DFT results

Formula  Symmetry  System  Method  Result
ordered MgSe0.75S0.25  #160  -  r2SCAN+rVV10  B0 53 GPa
wurtzite BeTe  P63mc  temperature: 300  HSE06  lattice contribution to the thermal conductivity at 300 K, maximum over all directions (Boltzmann transport, HSE06) 69.32 W m⁻¹ K⁻¹; average lattice thermal conductivity without isotope scattering at 300 K from the Boltzmann transport equation using HSE06 144.60 W m⁻¹ K⁻¹; proportion of heat-carrying phonon scattering due to 4-phonon interactions at 300 K (Peierls-Boltzmann equation, HSE06 hybrid functional) 10.5 %; phonon MFP at 50% of cumulative κL at 300 K from the HSE06 Boltzmann transport equation 149.6 nm; κph(300 K) along a from HSE06 Boltzmann transport calculations 69.32 W m⁻¹ K⁻¹; lattice thermal conductivity along the b axis at 300 K from the Boltzmann transport equation with HSE06 69.32 W m⁻¹ K⁻¹